With r2SCAN+rVV10, we obtain for the band of the symmetric Si-C stretch of CH3 bonded to Si (mixed with the symmetric Si-N stretch of NH bonded to two Si; 2 modes per cell) at the reacting site after the step N-H* + SiMe3(NMe2) → N-SiMe2(NMe2)* + CH4 on β-Si3N4(0001) with 6.0 NH2 and 6.0 NH per nm² (1.5 nm² cell) (remark: such values missed their lab check in r2SCAN+rVV10; the product may have lower forms) a harmonic vibrational frequency (intensity-weighted average) of 692 cm^-1.

With HISS, we obtain for nitrogen on oxygen's site with extra fluorine near the interface of amorphous SiO2 on amorphous InGaZnO4, model 2 (depth in a-InGaZnO4 = 3.5 Å, relative to interface 1) (remark: one site in one model; the defect moves or rebonds away from this site; an unsure charge correction; includes a wider rearrangement of the stack; not checked against measurements) a binding energy Eb referenced to an isolated F atom, positive for a bound state, with the defect charge unchanged at +6 of 4.39 eV and a fluorine binding energy (positive when bound, relative to the free atom) for EF at the top of the valence band of amorphous InGaZnO4 of 2.17 eV.

Calculations on a free-standing 0.61 nm thick (11-20) film of Cu2Al3 [P-3m1] (3 atomic layers) with RPBE on rescaled r2SCAN geometries (remark: this method missed its lab check on elements' work functions) yield a WF of 4.41 eV.

Calculations on RhCl(CO)2* ⟶ Rh(CO)2* + Cl* on a 20.2 nm⁻² Rh-precovered, Si-terminated RhSi(011) surface (MnP type, b < a < c) (1.58 nm² surface supercell) with RPBE//rev-vdW-DF2 (remark: the surface itself rearranges; an adsorbed state may be short-lived; it may split as it lands) yield a forward barrier Ea,fwd, referenced to the adsorbed reactant of 0.21 eV.

Calculations on an N vacancy near the interface of HfO2 on GaN(0001) (3.5 Å into the GaN from interface 2, the N face, (000-1), of GaN against HfO2, at a site bonded to 4 Ga) with DFT-HSE06 (remark: one site in one model; this method missed its lab check) yield a thermodynamic charge-state transition energy (+1/-1) measured from the valence band top of amorphous HfO2 of 3.80 eV and an E_CBM(a-HfO2) − ε(+1/-1) of 1.75 eV.

Calculations on an isolated Co adatom on Pt(111) covered with 0.25 ML of N with RPBE (remark: the same calculation in r2SCAN+rVV10 missed its lab check on metal adatoms; the added element's arrangement is assumed) yield an E_ads (vs. isolated atom, negative = bound) of -3.140 eV.

With r2SCAN molecular dynamics, we obtain for one impact of a neutral 50 eV Ar atom on fluorinated monoclinic HfO2(-111), with 18.3 F per nm², after adding 6.1 HF per nm² (incident along the normal, on a line that passes 1.12 Å from H 2.2 Å below the top and 0.58 Å from O 2.9 Å below the top, slab at 0 K, depths below the host's highest atom, negative above it) (remark: the total energy wasn't well conserved; one trajectory, not a mean) a change in potential energy ΔU at t = 26 fs of 1.00 eV, a change in potential energy ΔU at t = 30.2 fs of 4.95 eV, a change in potential energy ΔU at t = 44.6 fs of 16.33 eV, a change in potential energy ΔU at t = 51.6 fs of 18.30 eV, a change in potential energy ΔU at t = 109.9 fs of 27.91 eV and a change in potential energy ΔU at t = 220.5 fs of 19.20 eV.

Calculations on H_i near the SiO2/Si0.5Ge0.5(001) interface, Si0.5Ge0.5 coherently strained to Si (0.4 Å into the amorphous SiO2 from interface 2, bonded to 1 Si at charge +1, bonded to 1 Si at charge -1, Fermi level at the VBM of Si0.5Ge0.5, against H2 molecules) with DFT-HSE06 (remark: one site in one model; includes a wider rearrangement of the stack; its depth differs with its charge; not checked against measurements) yield a formation energy of the +1 charge state of 1.05 eV.